Simulation summary

zinc-blende SiGe in F-43m, B on Ge's site next to a vacancy of Si, an ordered alloy, charge -1, spin 1, about C3v symmetry, nucleus: Ge with 3 Si at 2.42 Å, with the most spin, mean of 3 alike by r²SCAN on HSE06 geometries (remark: the ground state is unsure) -> Voronoi spin population of the atom 0.304 electrons
O at an interstitial site in amorphous In-Zn oxide (In:Zn = 1:2 at. ratio), at a site where it rests at charge 0 as a peroxide ion, with O bonded to Zn at 2.04 Å, Zn at 2.05 Å, Zn at 2.11 Å, and O bonded to Zn at 2.01 Å, Zn at 2.02 Å, Fermi level at the conduction band minimum, against ½O2 by HSE06 (relaxed in HSE06) (remark: a learned potential made the glass; not checked against measurements, and a related check on crystals missed; one site in one model) -> energy required to form the defect in charge state 0 0.37 eV, energy required to form the defect in charge state -1 0.47 eV, energy required to form the defect in charge state -2 -0.12 eV
CH3NCH2 surface species on a CoSi2(111) slab with silicon termination by rev-vdW-DF2 (remark: this method missed its lab check on binding energies) -> ΔG_ads (harmonic approximation, 200 °C, 10 Pa) -0.09 eV, ΔG_ads (harmonic approximation, 300 °C, 10 Pa) 0.19 eV, ΔG_ads (harmonic approximation, 400 °C, 10 Pa) 0.47 eV
polar orthorhombic (Pca21) Hf0.5Zr0.5O2 with La on 6.25% of the cation sites and compensating vacancies on 1.56% of the O sites, (001) film at 0% biaxial strain, one quasi-random Hf15Zr15La2O63 cell, single domain, axis 1 the long one and 3 along the polarization as counted from fluorite by r²SCAN (remark: not checked against measurements) -> piezoelectric stress coefficient e33 -1.39 C/m², piezoelectric stress coefficient e31 -1.86 C/m², piezoelectric stress coefficient e32 -1.71 C/m², piezoelectric stress coefficient e15 -0.39 C/m², piezoelectric stress coefficient e24 0.61 C/m²